Calculated properties

Q: What does PBEsol at r²SCAN's lattice give for the Si_B-C_As complex in c-BAs (charge 0, C3v symmetry, local vibrational mode: the 2nd highest of 9, 2-fold degenerate) (remark: may lie within the host's longitudinal optical band)?
A: The harmonic wavenumber (64-site cell, one k-point) is 784 cm-1.

Q: What does DD-RSH-CAM give for Cu_Ge in hexagonal GeO₂ (remark: a further charge may be stable; this method missed its lab check)?
A: The lowest stable charge is -2 e.

Task: estimate the rev-vdW-DF2 on r²SCAN+rVV10 geometries result for the reaction Si-O + NH3 → Si-NH2 + H-O of one molecule with one Si-O bond in borosilicate glass with an atomic ratio B:Si = 4:15 (modeled as Si₃₀B₈O₇₂) (attack at the Si of one SiO4 unit, 1.61 Å bond taken as typical, leaving O shared by 2 Si with a bridging angle of 153°) (remark: barely checked against measurements; the glass is a bond-switching model; other bonds change too; probably about 0.2 eV too low, to judge by coupled cluster on molecules; includes the molecule's move from another atom, where it may react more easily).
Answer: activation barrier (from the molecule's lowest state beside the bond) 2.22 eV

Task: estimate the r²SCAN+rVV10 result for polar orthorhombic (Pca21) ZrO2 with Al on 12.5% of the cation sites and compensating vacancies on 3.12% of the O sites, with the dopants clustered on neighbouring sites (stress-free, Zr28Al4O62 cell, uniform polarization reversal with the polar and spacer layers swapping roles) (remark: this method missed its lab check; real films switch at far lower fields).
Answer: intrinsic coercive field from the path's steepest slope (forward) 5.6 MV/cm and intrinsic coercive field from the path's steepest slope (backward) 6.7 MV/cm

Task: estimate the r²SCAN+rVV10 result for the reaction As-Se + H2 → As-H + H-Se of one molecule with one As-Se bond in non-crystalline As₂Se₃ (attack at the As of one AsSe3 unit, 2.42 Å bond taken as typical, leaving Se shared by 2 As with a bridging angle of 91°) (remark: not checked against measurements; a learned potential made the glass).
Answer: energy of the molecule beside the bond before it reacts (relative to the free gas and the empty glass) 0.07 eV

Q: What does rev-vdW-DF2//r²SCAN+rVV10 give for the reaction Pb* + F* + HCOOH(g) → Pb(HCOO)* + HF(g) at a top Pb atom (originally bonded to 7 F) on β-PbF₂ (111) surface (surface area of 1.35 nm² per cell) (remark: not checked against measurements; may include a rearrangement of the surface)?
A: The reaction energy of the ligand's uptake is 0.50 eV.

Task: estimate the RPBE ΔSCF on r²SCAN+rVV10 geometries result for a Cl atom (in Cl4MoO; bonded to Mo, and to Ta of the surface; one of 3 alike) of reacted MoOCl4 (split into Cl4Mo (on N and Ta) and O (on Ta)) on clean, distorted cubic TaN(100) surface (adsorbate coverage of 0.65 per nm²) (remark: its lab check passed, but had no case like this; the thin slab distorts; the surface is metastable, as it has a lower form; the slab is probably too thin, so it may be 0.4 eV off; other products may be lower).
Answer: core-level Cl 2p3/2 binding energy (from the Fermi level, calibrated to one measured line) 199.21 eV

Q: What does rev-vdW-DF2 give for the band of the antisymmetric C-H stretch of CH3 bonded to C (4 modes per cell) at the reacting site after the step O-SiMe3* + AlMe2(OiPr) → O-AlMe(OiPr)* + SiMe4 (earlier: SiMe3(NMe2) binds at O-H and loses NMe2 as HNMe2) on (101) surface of α-cristobalite SiO₂ with 4.9 Q³ silanols/nm² (in-plane cell area of 1.6 nm²) (remark: not checked against measurements; the product may have lower forms)?
A: The infrared intensity (per cell, field normal to the surface) is 22 km/mol.

Q: What does RPBE//rev-vdW-DF2 give for Ru(Me-amd)2(CO)2 adsorbed on Al-terminated RuAl(100) precovered with 13.6 H per nm² (1.61 nm² cell, Me-amd: N,N'-dimethylacetamidinate) (remark: the same calculation in rev-vdW-DF2 missed its lab check on clean surfaces)?
A: The adsorption energy (negative if bound) is -0.91 eV and the change in adsorption energy from the clean surface (positive if weaker) is -0.84 eV.

Task: estimate the r2SCAN result for Li_Nb in trigonal Nb₂N (P3̄1m, #162).
Answer: Bader charge of Li 0.86 e, magnetic moment of Li 0 μB, relaxation volume -2.6 Å³ and shortest Li-N distance 2.15 Å

Q: What does r²SCAN+rVV10//rev-vdW-DF2 give for SiH₃SiH₂SiH₂ on Co/Si-terminated CoSi₂(110) (remark: the same calculation in rev-vdW-DF2 missed its lab check; a bond is so stretched that an adsorbate may be little more than its pieces; some starts fell apart, so it may be short-lived)?
A: The formation energy (against SiH4(g) and H2(g)) is -2.42 eV.

Q: What does r2SCAN give for an O atom (bonded to 2 In and 2 Ga; to 1 In and 3 Ga without the defect; 2.64 Å from the defect) at an O vacancy holding two H (charge 0; as two H on metals; the missing O was bonded to 1 In and 2 Ga; nearest metals Ga at 2.0 Å, Ga at 2.2 Å, In at 2.7 Å, In at 3.4 Å and In at 3.6 Å) in amorphous In-Ga-Zn oxide (In:Ga:Zn = 3:1:1) (remark: such values missed their lab check; a learned potential made the glass)?
A: The quadrupole coupling C_Q of ¹⁷O is 2.74 MHz and the field-gradient asymmetry η is 0.60.

Task: estimate the r²SCAN with HSE06 band edges result for Nb_B in monoclinic Al₇BN₈ (Cm, #8) (chemically ordered alloy).
Answer: zero phonon line (hole capture at charge +1) 2.60 eV, relaxation energy (hole capture at charge +1) 0.76 eV, mean phonon energy (hole capture at charge +1) 85 meV, lower bound on the Huang Rhys factor (hole capture at charge +1) 9.0, classical barrier to nonradiative capture (hole capture at charge +1) 1.10 eV and emission width at 300 K (hole capture at charge +1) 0.62 eV

Q: What does r²SCAN+rVV10 give for the reaction Ta(NMe2)5 → Ta(NMe2)4* + NMe2* (dissociative adsorption) on bare monoclinic HfO2(-111) (1.31 nm² cell) (remark: this method missed its lab check on barriers; a higher saddle may lie on the way; a lower path may exist)?
A: The activation barrier (from the adsorbed state) is 1.46 eV, the transition-state energy (relative to the separated reactants) is -0.84 eV, the reverse barrier is 1.33 eV and the overall barrier (largest rise from any state to a later one) is 1.46 eV.

Q: What does LAK on r²SCAN geometries give for an In atom (bonded to 5 O at 2.00 to 2.26 Å) in amorphous In₂O₃ (a-In₂O₃) (quenched sample no. 6, free of defects) (remark: such values missed their lab check, which had only other elements; a learned potential made the glass)?
A: The quadrupole coupling C_Q of ¹¹⁵In is 226 MHz.

Task: estimate the r²SCAN with semicore states result for an In atom (bonded to 6 O at 2.06 to 2.50 Å) in amorphous indium zinc oxide with an atomic In:Zn ratio of 5:1 (quenched sample no. 7, free of defects) (remark: such values missed their lab check, which had only other elements; a learned potential made the glass).
Answer: quadrupole coupling C_Q of ¹¹⁵In 297 MHz

Q: What does r²SCAN with semicore states give for an O atom (bonded to 2 Ga and 1 Zn at 1.84 to 1.96 Å) in amorphous gallium zinc oxide with an atomic Ga:Zn ratio of 5:1 (quenched sample no. 7, free of defects) (remark: such values missed their lab check; a learned potential made the glass)?
A: The quadrupole coupling C_Q of ¹⁷O is 4.75 MHz.

Q: What does LAK with a full core hole on r²SCAN geometries give for an O atom (neighbours Ga at 1.82 Å (which has 4 O), Ga at 1.87 Å (5 O), Ga at 1.92 Å (4 O)) in amorphous gallium zinc oxide with an atomic Ga:Zn ratio of 2:1 (defect-free quenched configuration #3, spectral broadening 1 eV, measured ZnO peak used as the energy calibration standard) (remark: such values missed their lab check; a learned potential made the glass)?
A: The onset of the O K-edge absorption (where the cross-section reaches 0.25 Mb) is 532.98 eV, the centroid of the O K-edge absorption (over 528 to 548 eV) is 539.04 eV, the peak energy of the O K-edge absorption (1st of 2 peaks) is 534.6 eV and the peak energy of the O K-edge absorption (2nd of 2 peaks) is 538.1 eV.

Task: estimate the DD-PBE0 result for oxygen interstitial (O_i) in amorphous In-Ga oxide with In:Ga = 1:2 (site-averaged) (remark: a learned potential made the glass; not checked against measurements; it may sooner change its charge at some sites; a lower hop is often missed).
Answer: lowest single-hop barrier (charge -2, the spare oxide ion moves on) 1.09 eV

Task: estimate the rev-vdW-DF2 result for the band of the W-F stretch of F bonded to Mo and W (mixed with the antisymmetric Mo-F stretch of F bonded to Mo and W; 3 modes per cell) at the reacting site after the step MoF6 → MoF5* + F* on bare W(110) (1.1 nm² cell) (remark: not checked against measurements; the product may have lower forms).
Answer: infrared intensity (per cell, field normal to the surface) 1.6 km/mol

Q: What does PBEsol ΔSCF on r²SCAN geometries give for a Hf atom (bonded to 7 O at 2.03 to 2.57 Å; bonded to the added O; 2.9 Å into the monoclinic HfO2(010) from the electrode's outer plane) at interstitial O (1.9 Å into the monoclinic HfO2(010) from the electrode's outer plane) in a stack of monoclinic HfO2(010) between Pt(111) electrodes (remark: atoms' shifts narrowly missed their lab check; one small model of the interface; the shift's zero is unsure by a few tenths of an eV; the frozen core made Hf's shifts 21% too large in test molecules)?
A: The core-level Hf 4f binding-energy shift (relative to the mean line 3 to 5.5 Å from the metal in the monoclinic HfO2(010) without the defect) is -0.46 eV, the initial-state part of the Hf 4f shift (relative to the mean line 3 to 5.5 Å from the metal in the monoclinic HfO2(010) without the defect) is -0.23 eV and the final-state (screening) part of the Hf 4f shift (relative to the mean line 3 to 5.5 Å from the metal in the monoclinic HfO2(010) without the defect) is -0.23 eV.

Task: estimate the RPBE on r²SCAN geometries result for the recoil ejection of O from the surface of 2×1-reconstructed Si₀.₅Ge₀.₅(100) with one H on each dimer atom, modified by adding O at 6.5 per nm² (1.22 nm² slab at 0 K, O launched along the outward normal from 1.21 Å below the top atom, 2 bonds to substrate Si) (remark: not checked against measurements).
Answer: frozen-atom removal energy (to take neutral O far away with every atom frozen) 8.36 eV

Task: estimate the HSE06 ΔSCF on r²SCAN geometries result for the O_N-C_B complex in h-BN (P6₃/mmc, #194) (at the measured lattice, charge 0, atom: C with 2 N at 1.40 Å, part of the defect) (remark: such values missed their lab check).
Answer: core-level C 1s binding-energy shift (relative to C on N's site at charge -1) 6.19 eV

Task: estimate the PBEsol ΔSCF on r²SCAN geometries result for the Hᵢ-V_As complex in B3 AlAs (charge +2, atom: Al with 1 H at 1.66 Å and 3 As at 2.46 to 2.47 Å, 1.7 Å from the defect) (remark: such values missed their lab check, which had only other elements; one k-point can split like atoms by about 0.3 eV).
Answer: core-level Al 2p binding-energy shift (relative to the perfect crystal) 0.43 eV

Task: estimate the r²SCAN + T-matrix and Boltzmann transport result for Hf_Al in alpha-Al₂O₃ (R3̄c, #167) (charge state -1, free-carrier scattering neglected, defect concentration 1 × 10²⁰ cm⁻³, directionally averaged) (remark: this method missed its lab check on dopants that give free carriers; the defect's scattering is probably a little low; may not be converged in the phonon mesh).
Answer: lattice thermal conductivity at 200 K 34.1 W/(m K), lattice thermal conductivity at 400 K 18.4 W/(m K) and lattice thermal conductivity at 600 K 13.2 W/(m K)

Q: What does r2SCAN give for the 14 O atoms (those within 4 Å of the defect) at an O vacancy holding one H (charge +1; as H on metal; the missing O was bonded to 1 In and 3 Zn; nearest metals Zn at 2.0 Å, In at 2.2 Å, Zn at 2.3 Å, In at 3.0 Å and Zn at 3.1 Å) in amorphous indium zinc oxide with an atomic In:Zn ratio of 1:1 (remark: not checked against measurements; a learned potential made the glass; includes a lasting rearrangement of the glass; without the cell's charged background, about 0.2 eV higher per unit of positive charge)?
A: The mean initial-state O 1s binding-energy shift (relative to the same atoms without the defect) is 0.12 eV.

Task: estimate the B3LYP-D4/C-PCM result for the second intermediate in the aqueous cleavage of the Si-N bond of Si(OSiH3)(NH2)2-NHSiH3 (a cluster model of silicon oxynitride) by H2F3⁻ (3 further explicit waters, etchant at 1 mol/L, associative path; at this point: adduct).
Answer: Si-N distance (bond to the leaving group) 1.714 Å, Si-F distance (new bond) 1.720 Å and angle between the new bond and the bond to the leaving group 91 degrees

Q: What does r2SCAN give for Sb_Ga in ZB GaAs (ground-state configuration in each charge state)?
A: The relaxation volume (charge +2, Fermi level at the valence band top) is 17.1 Å³, the relaxation volume (charge +2, Fermi level at the conduction band bottom) is 52.5 Å³, the slope of the formation energy with tensile biaxial strain in the (001) plane (charge +2, Fermi level at the valence band top) is -88 meV/% and the slope of the formation energy with tensile strain under uniaxial stress along [110] (charge +2, Fermi level at the valence band top) is -43 meV/%.

Q: What does PBEsol ΔSCF on r²SCAN+rVV10 geometries give for a surface Ti atom (bonded to 5 N, and to F of the adsorbate; level with the adsorbate-free surface's top heavy atom; one of 4 alike) beside the adsorbed product of the step WF6 → WF5* + F* on clean (100) surface of TiN (adsorbate coverage of 0.86 per nm²) (remark: its lab check passed, but had no case like this; the program warned about the relaxation's electronic state; the product may have lower forms)?
A: The core-level Ti 2p3/2 binding-energy shift (relative to the substrate's own line) is 0.14 eV.

Task: estimate the HSE06 result for the Li_Mg-B_Mg complex in rock-salt MgO (net charge +1, electron spin 1/2, roughly Cs local symmetry) (remark: HSE06, which gave the structure, may spread the hole too far).
Answer: net spin on all the B atoms 0.00 electrons, net spin on all the Li atoms 0.00 electrons, net spin on all the Mg atoms -0.02 electrons and net spin on all the O atoms 1.02 electrons

Q: What does harmonic transition-state theory on r²SCAN+rVV10//rev-vdW-DF2 give for the reaction SiH3Cl* → SiH3* + Cl* on Ni-terminated δ-Ni2Si(100) (axes b < a < c) precovered with 2.9 CH2CHCH2 per nm² (1.05 nm² cell) (remark: the same calculation in rev-vdW-DF2 missed its lab check on clean surfaces' barriers; the layer rearranges into a higher form than its reference, and a lower one may exist; the barrier may be too high, as the path starts above the reactants' lowest state; the barrier may be too low, as DFT didn't follow the whole path)?
A: The log10 of the forward rate constant in s⁻¹ (200 °C) is 3.6, the log10 of the forward rate constant in s⁻¹ (300 °C) is 5.1, the log10 of the forward rate constant in s⁻¹ (400 °C) is 6.2 and the log10 of the backward rate constant in s⁻¹ (300 °C, per site at unit coverages) is 0.8.

Task: estimate the PBEsol ΔSCF on HSE06 geometries result for a Ga atom (bonded to 3 N at 1.95 to 1.99 Å and 1 Ga at 2.84 Å; 1.9 Å from the defect's centre; 6.0 Å into the GaN from the interface at the Ga face (0001) of GaN) at an N vacancy (charge 0; spin moment 1 μB; 6.0 Å into the GaN from the interface at the N face (000-1) of GaN) in a stack of GaN with Si₃N₄ films on its polar faces (remark: atoms' shifts narrowly missed their lab check; one small model of the interface; the mean of any spin-split line).
Answer: core-level Ga 2p binding-energy shift (relative to the mean line inside the GaN without the defect) -0.26 eV